First-principles data

Q: What does r2SCAN+U give for chromium antimonate (I4_1md)?
A: The energy of formation is -2.00 eV/atom.

Task: estimate the DFT (r2SCAN) result for strontium pyroborate (P-1).
Answer: energy of formation -3.02 eV/atom

Q: What does DFT (r2SCAN) give for NaSr2Pd3Zn2 (Cmcm)?
A: The energy of formation is -0.47 eV/atom.

Q: What does r2SCAN+U give for WMnMg2O6 (R3)?
A: The energy of formation is -2.56 eV/atom.

Q: What does DFT (r2SCAN) give for B20 chromium monosilicide (treated as non-magnetic)?
A: The energy of formation is -0.12 eV/atom.
As measured, CrSi (P213) has a formation enthalpy of -15 kcal/mol, or -0.325 eV/atom (298 K).

Q: What does DFT (r2SCAN) give for Ni3TiZr5 (Fmmm)?
A: The energy of formation is -0.28 eV/atom.

Task: estimate the r2SCAN+U+rVV10 result for CrNi2O5 (I4_1/amd).
Answer: energy of formation -1.38 eV/atom

Task: estimate the r2SCAN+U result for Co2KCsO5 (R-3m).
Answer: energy of formation -1.21 eV/atom